bare TiN(100) against amorphous SiO2 terminated by 4.1 OH per nm², initial uptake of bis(tert-butylimido)bis(dimethylamido)molybdenum after the inhibitor ethanol (100 Pa; a full layer wherever it stays), precursor at 10 Pa
functional: transition-state theory on r²SCAN+rVV10 (no better than guessing on published processes)
remark: this method missed its lab check on sticking probabilities; first steps on ideal surfaces, not a film's selectivity; one patch of a glass that a learned potential made; the slab has a lower form; this approach missed its lab check on selectivity; uptake on SiO2 may be too high; uptake on TiN(100) may be too low
log₁₀ of the uptake-rate ratio of TiN(100) to SiO2 at 150 °C: -49.7
log₁₀ of the uptake-rate ratio of TiN(100) to SiO2 at 250 °C: -42.3
log₁₀ of the uptake-rate ratio of TiN(100) to SiO2 at 350 °C: -37.3